crystal & symmetry & system & theory & remark & result & expt. \\
\hline
Pt5S3Se5Te2 & P3m1 & As_{S} center (site 3 of 3), 1 out of 9 & SOGGA & doubtful: it includes the strain energy of another functional's geometry & energy of substitution 0.04 eV & - \\
Ni2Cu3Al2In3 & Cm & - & MACE-MPA-0 (machine-learned potential) & - & V/N 15.7 A^3/atom & - \\
AuCu5Ga2 & I4/mmm & - & PBEsol & - & average DOS within approximately ±0.4 eV of the Fermi level 0.296 states/eV per atom & - \\
CoNi2CuAl4 & R-3m & neutral Cu vacancy, 32-atom cell & r2SCAN & - & average DOS within approximately ±0.4 eV of the Fermi level 0.354 states/eV per atom & - \\
ordered Sn0.75Ge0.25C & Cm & - & HSE06 & doubtful: it includes the strain energy of another functional's geometry & mixing energy relative to GeC and SnC in the Cmmm structure 25.77 meV/atom & - \\
Pt7Ni2 & P-31m & - & PBEsol+DMFT & - & maximum dynamically screened moment of a d shell in the paramagnetic state 0.555 Bohr magnetons; largest instantaneous d-shell magnetic moment 1.065 Bohr magnetons & - \\
Sc6ZnBi2(10-10) slab & P-62m & 13.5 Å thick & r2SCAN & - & E_vac − EF 3.40 eV & - \\
Ba2Pt2Al(11-20) slab & R-3m & 8.7 Å thick & r2SCAN+D3(BJ) & - & average DOS within approximately ±0.2 eV of the Fermi level 0.693 states/eV per atom & - \\
UAsS(100) slab & P4/nmm & 7.6 Å thick & PBEsol & - & average DOS within approximately ±0.2 eV of the Fermi level 2.031 states/eV per atom; DOS spin polarization near EF 78.80 %; highest spin magnetic moment among all atomic sites 1.764 Bohr magnetons & - \\
PdAuIn2 & P-3m1 & - & MACE-MPA-0 (machine-learned potential) & - & V/N 22.1 A^3/atom & - \\
diindium tritelluride (In2Te3) & Cm & Sb_{Te} center (3-fold site), 1 out of 21 & HSE06 & - & calculated largest eigenvalue gap in the neighborhood of the Fermi level 0.945 eV; calculated E_LUMO − E_HOMO 0.000 eV & undoped In2Te3 (high-temperature, sphalerite, F-43m): band gap 1.04 eV (298 K) \\
CsRbH2Br3Cl & C2 & - & PBEsol & - & G_Hill 5.21 GPa; E_Hill 13.61 GPa; maximum phonon frequency at Γ (simulation cell) 1262 cm-1; mixing energy relative to CsRbH2Cl4 and CsRbH2Br4 in the I422 structure -0.080 meV/atom; Poisson's ratio (Hill) 0.305; longitudinal sound speed in the polycrystalline material 2.366 km/s & - \\